Calculated properties

According to PBEsol, MnSTe (F4̄3m) has an incompressibility of 72 GPa.
According to MACE-MPA-0 (machine-learned potential), Zn₃FeZr₂ (P6₃/mmc) has an incompressibility of 114 GPa.